DFT results

Sc$_{2}$LaBiO$_{6}$ [Cc, No. 9] by HSE06 hybrid DFT (remark: doubtful: it includes the strain energy of another functional's geometry) → energy of mixing ΔE$_{mix}$ (reference states: ScBiO$_{3}$ and ScLaO$_{3}$, both in space group Cc) 10.96 meV per atom